DFT results

| formula | space group | method | energy of mixing from Ga2Al2P3As and In2Al2P3As in the Pm structure [meV/atom] |
|---|---|---|---|
| Al$_{2}$GaInP$_{3}$As | Pm | PBEsol | 2.008 |